## BeMgS2 in #8, hole carriers
HSE06 + spin-orbit coupling results
thermopower at 900 K for a doping level of 1e+18 cm⁻³: 737 μV K⁻¹
thermopower at 900 K for a doping level of 1e+19 cm⁻³: 539 μV K⁻¹
thermopower at 900 K for a doping level of 1e+20 cm⁻³: 344 μV K⁻¹
thermopower at 900 K for a doping level of 1e+21 cm⁻³: 173 μV K⁻¹

## AlB2-type hafnium diboride in #191, hole carriers
HSE06 + spin-orbit coupling results
thermopower at 900 K for a doping level of 1e+18 cm⁻³: -29 μV K⁻¹
thermopower at 900 K for a doping level of 1e+19 cm⁻³: -29 μV K⁻¹
thermopower at 900 K for a doping level of 1e+20 cm⁻³: -30 μV K⁻¹
thermopower at 900 K for a doping level of 1e+21 cm⁻³: -33 μV K⁻¹

## SnIn2MgO6 in #146, conduction electrons
HSE06 + spin-orbit coupling results
thermopower at 900 K for a doping level of 1e+18 cm⁻³: -463 μV K⁻¹
thermopower at 900 K for a doping level of 1e+19 cm⁻³: -269 μV K⁻¹
thermopower at 900 K for a doping level of 1e+20 cm⁻³: -104 μV K⁻¹

## Ba2SrP2O8 in #166, conduction electrons
HSE06 + spin-orbit coupling results
thermopower at 900 K for a doping level of 1e+18 cm⁻³: -749 μV K⁻¹
thermopower at 900 K for a doping level of 1e+19 cm⁻³: -551 μV K⁻¹
thermopower at 900 K for a doping level of 1e+20 cm⁻³: -354 μV K⁻¹
thermopower at 900 K for a doping level of 1e+21 cm⁻³: -170 μV K⁻¹

## LiNbO3-type zinc metatitanate, conduction electrons
HSE06 + spin-orbit coupling results
thermopower at 900 K for a doping level of 1e+18 cm⁻³: -890 μV K⁻¹
thermopower at 900 K for a doping level of 1e+19 cm⁻³: -692 μV K⁻¹
thermopower at 900 K for a doping level of 1e+20 cm⁻³: -493 μV K⁻¹
thermopower at 900 K for a doping level of 1e+21 cm⁻³: -295 μV K⁻¹

## RhAgS2 in #166, conduction electrons
r²SCAN + spin-orbit coupling results
remark: The undoped crystal's own electrons and holes change the coefficient by 10 μV/K or more up to 10¹⁸ per cm³ at 900 K, and the second set's often at heavier doping and lower temperature too. Those values hang on the gap, and on giving electrons and holes the same relaxation time. r2SCAN usually makes a gap too narrow. HSE06 gives these bands a gap of 1.64 eV
thermopower at 900 K for a doping level of 1e+18 cm⁻³: -448 μV K⁻¹
thermopower at 900 K for a doping level of 1e+19 cm⁻³: -450 μV K⁻¹
thermopower at 900 K for a doping level of 1e+20 cm⁻³: -266 μV K⁻¹
thermopower at 900 K for a doping level of 1e+21 cm⁻³: -112 μV K⁻¹

## Bi2Sr2O5 in #11, hole carriers
r²SCAN + spin-orbit coupling results
thermopower at 900 K for a doping level of 1e+18 cm⁻³: 762 μV K⁻¹
thermopower at 900 K for a doping level of 1e+19 cm⁻³: 564 μV K⁻¹
thermopower at 900 K for a doping level of 1e+20 cm⁻³: 366 μV K⁻¹
thermopower at 900 K for a doping level of 1e+21 cm⁻³: 172 μV K⁻¹

## AlRhRuTi in #216, conduction electrons
r²SCAN + spin-orbit coupling results
remark: The undoped crystal's own electrons and holes change the coefficient by 10 μV/K or more up to 10¹⁹ per cm³ at 300 K, up to 10²⁰ at 600 K and up to 10²¹ at 900 K, and the second set's often at heavier doping and lower temperature too. Those values hang on the gap, and on giving electrons and holes the same relaxation time. HSE06 gives these bands a gap of 0.45 eV
thermopower at 900 K for a doping level of 1e+18 cm⁻³: -1 μV K⁻¹
thermopower at 900 K for a doping level of 1e+19 cm⁻³: -8 μV K⁻¹
thermopower at 900 K for a doping level of 1e+20 cm⁻³: -74 μV K⁻¹
thermopower at 900 K for a doping level of 1e+21 cm⁻³: -136 μV K⁻¹

## SnTiF6 in #15, conduction electrons
HSE06 + spin-orbit coupling results
remark: The electrons are so heavy that they may hop rather than move in bands, which the calculation assumes
thermopower at 900 K for a doping level of 1e+18 cm⁻³: -892 μV K⁻¹
thermopower at 900 K for a doping level of 1e+19 cm⁻³: -694 μV K⁻¹
thermopower at 900 K for a doping level of 1e+20 cm⁻³: -496 μV K⁻¹
thermopower at 900 K for a doping level of 1e+21 cm⁻³: -298 μV K⁻¹

## CuYSrSe3 in #63, conduction electrons
r²SCAN + spin-orbit coupling results
thermopower at 900 K for a doping level of 1e+18 cm⁻³: -593 μV K⁻¹
thermopower at 900 K for a doping level of 1e+19 cm⁻³: -396 μV K⁻¹
thermopower at 900 K for a doping level of 1e+20 cm⁻³: -207 μV K⁻¹
thermopower at 900 K for a doping level of 1e+21 cm⁻³: -69 μV K⁻¹

## AlSr3HO4 in #140, hole carriers
HSE06 + spin-orbit coupling results
thermopower at 900 K for a doping level of 1e+18 cm⁻³: 752 μV K⁻¹
thermopower at 900 K for a doping level of 1e+19 cm⁻³: 555 μV K⁻¹
thermopower at 900 K for a doping level of 1e+20 cm⁻³: 360 μV K⁻¹
thermopower at 900 K for a doping level of 1e+21 cm⁻³: 186 μV K⁻¹

## AgZnPS4 in I-4, holes
r²SCAN + spin-orbit coupling results
thermopower at 900 K for a doping level of 1e+18 cm⁻³: 788 μV K⁻¹
thermopower at 900 K for a doping level of 1e+19 cm⁻³: 590 μV K⁻¹
thermopower at 900 K for a doping level of 1e+20 cm⁻³: 392 μV K⁻¹
thermopower at 900 K for a doping level of 1e+21 cm⁻³: 204 μV K⁻¹

## PdAg2O2 in #71, hole carriers
HSE06 + spin-orbit coupling results
thermopower at 900 K for a doping level of 1e+18 cm⁻³: 685 μV K⁻¹
thermopower at 900 K for a doping level of 1e+19 cm⁻³: 548 μV K⁻¹
thermopower at 900 K for a doping level of 1e+20 cm⁻³: 353 μV K⁻¹
thermopower at 900 K for a doping level of 1e+21 cm⁻³: 178 μV K⁻¹

## CdMgS2 in #8, hole carriers
r²SCAN + spin-orbit coupling results
thermopower at 900 K for a doping level of 1e+18 cm⁻³: 773 μV K⁻¹
thermopower at 900 K for a doping level of 1e+19 cm⁻³: 575 μV K⁻¹
thermopower at 900 K for a doping level of 1e+20 cm⁻³: 379 μV K⁻¹
thermopower at 900 K for a doping level of 1e+21 cm⁻³: 196 μV K⁻¹

## Zr3Ba2O8 in #12, hole carriers
r²SCAN + spin-orbit coupling results
thermopower at 900 K for a doping level of 1e+18 cm⁻³: 853 μV K⁻¹
thermopower at 900 K for a doping level of 1e+19 cm⁻³: 655 μV K⁻¹
thermopower at 900 K for a doping level of 1e+20 cm⁻³: 456 μV K⁻¹
thermopower at 900 K for a doping level of 1e+21 cm⁻³: 258 μV K⁻¹

## eulytite-type bismuth germanate, hole carriers
r²SCAN + spin-orbit coupling results
thermopower at 900 K for a doping level of 1e+18 cm⁻³: 780 μV K⁻¹
thermopower at 900 K for a doping level of 1e+19 cm⁻³: 582 μV K⁻¹
thermopower at 900 K for a doping level of 1e+20 cm⁻³: 384 μV K⁻¹
thermopower at 900 K for a doping level of 1e+21 cm⁻³: 186 μV K⁻¹

## scandium(III) selenide in #70, hole carriers
r²SCAN + spin-orbit coupling results
remark: The undoped crystal's own electrons and holes change the coefficient by 10 μV/K or more up to 10¹⁸ per cm³ at 900 K, and the second set's often at heavier doping and lower temperature too. Those values hang on the gap, and on giving electrons and holes the same relaxation time. r2SCAN usually makes a gap too narrow. HSE06 gives these bands a gap of 1.30 eV
thermopower at 900 K for a doping level of 1e+18 cm⁻³: 320 μV K⁻¹
thermopower at 900 K for a doping level of 1e+19 cm⁻³: 394 μV K⁻¹
thermopower at 900 K for a doping level of 1e+20 cm⁻³: 210 μV K⁻¹
thermopower at 900 K for a doping level of 1e+21 cm⁻³: 72 μV K⁻¹

## SnCuY3S7 in #173, conduction electrons
HSE06 + spin-orbit coupling results
thermopower at 900 K for a doping level of 1e+18 cm⁻³: -685 μV K⁻¹
thermopower at 900 K for a doping level of 1e+19 cm⁻³: -487 μV K⁻¹
thermopower at 900 K for a doping level of 1e+20 cm⁻³: -291 μV K⁻¹
thermopower at 900 K for a doping level of 1e+21 cm⁻³: -103 μV K⁻¹

## Bi2CuScS5 in Cmc21, electrons
r²SCAN + spin-orbit coupling results
remark: The undoped crystal's own electrons and holes change the coefficient by 10 μV/K or more up to 10¹⁹ per cm³ at 900 K, and the second set's often at heavier doping and lower temperature too. Those values hang on the gap, and on giving electrons and holes the same relaxation time. r2SCAN usually makes a gap too narrow. HSE06 gives these bands a gap of 1.32 eV
thermopower at 900 K for a doping level of 1e+18 cm⁻³: -240 μV K⁻¹
thermopower at 900 K for a doping level of 1e+19 cm⁻³: -438 μV K⁻¹
thermopower at 900 K for a doping level of 1e+20 cm⁻³: -283 μV K⁻¹
thermopower at 900 K for a doping level of 1e+21 cm⁻³: -103 μV K⁻¹

## Cu4Al in P213, holes
r²SCAN + spin-orbit coupling results
remark: The undoped crystal's own electrons and holes change the coefficient by 10 μV/K or more up to 10²¹ per cm³ at 300 K, up to 10²¹ at 600 K and up to 10²¹ at 900 K, and the second set's often at heavier doping and lower temperature too. Those values hang on the overlap, and on giving electrons and holes the same relaxation time. r2SCAN can close a real gap. HSE06 gives these bands no gap
thermopower at 900 K for a doping level of 1e+18 cm⁻³: 3 μV K⁻¹
thermopower at 900 K for a doping level of 1e+19 cm⁻³: 3 μV K⁻¹
thermopower at 900 K for a doping level of 1e+20 cm⁻³: 3 μV K⁻¹
thermopower at 900 K for a doping level of 1e+21 cm⁻³: 5 μV K⁻¹

## rubidium tetrafluoroaurate in #140, conduction electrons
HSE06 + spin-orbit coupling results
thermopower at 900 K for a doping level of 1e+18 cm⁻³: -807 μV K⁻¹
thermopower at 900 K for a doping level of 1e+19 cm⁻³: -609 μV K⁻¹
thermopower at 900 K for a doping level of 1e+20 cm⁻³: -410 μV K⁻¹
thermopower at 900 K for a doping level of 1e+21 cm⁻³: -209 μV K⁻¹

## InSbS in C2/m, electrons
HSE06 + spin-orbit coupling results
thermopower at 900 K for a doping level of 1e+18 cm⁻³: -515 μV K⁻¹
thermopower at 900 K for a doping level of 1e+19 cm⁻³: -321 μV K⁻¹
thermopower at 900 K for a doping level of 1e+20 cm⁻³: -161 μV K⁻¹
thermopower at 900 K for a doping level of 1e+21 cm⁻³: -94 μV K⁻¹

## AlTlO2 in #227, conduction electrons
HSE06 + spin-orbit coupling results
thermopower at 900 K for a doping level of 1e+18 cm⁻³: -604 μV K⁻¹
thermopower at 900 K for a doping level of 1e+19 cm⁻³: -410 μV K⁻¹
thermopower at 900 K for a doping level of 1e+20 cm⁻³: -247 μV K⁻¹
thermopower at 900 K for a doping level of 1e+21 cm⁻³: -161 μV K⁻¹

## AlMgY in #189, hole carriers
r²SCAN + spin-orbit coupling results
remark: The undoped crystal's own electrons and holes change the coefficient by 10 μV/K or more up to 10²¹ per cm³ at 300 K, up to 10²¹ at 600 K and up to 10²¹ at 900 K, and the second set's often at heavier doping and lower temperature too. Those values, of which some even have their sign reversed, hang on the overlap, and on giving electrons and holes the same relaxation time. r2SCAN can close a real gap. HSE06 gives these bands no gap
thermopower at 900 K for a doping level of 1e+18 cm⁻³: -24 μV K⁻¹
thermopower at 900 K for a doping level of 1e+19 cm⁻³: -24 μV K⁻¹
thermopower at 900 K for a doping level of 1e+20 cm⁻³: -20 μV K⁻¹
thermopower at 900 K for a doping level of 1e+21 cm⁻³: 24 μV K⁻¹